Calculated properties

DFT-PBEsol run on Pd4Ag5Sn3 (P3m1) finished: volumetric mass density = 10.77 g/cm³, mean nearest-neighbour (NN) spacing = 2.750 Å, a = 4.580 Å, lattice parameter c = 11.22 Å, mean nearest-neighbour (NN) distance of palladium for a coordination number of 8 = 2.789 Å
PET-OMat-S (machine-learned potential) run on ordered Mg₀.₄Zn₀.₆O (R3̄m, #166), substitutional Cu impurity at the Zn site (site 2 of 2), site fraction 1/12 finished: substitution energy E_sub = 1.9 eV
HSE06@PBE run on BiSbTe₃ (C2/m, #12), sheet, 1L finished: E_vac − E_CBM = 4.0 eV
DFT-PBEsol run on WN (tungsten mononitride) (P6₃/mmc, #194), neutral N monovacancy, 32-site supercell finished: electronic DOS in a window of about ±0.4 eV centered on the Fermi energy = 0.357 states/eV per atom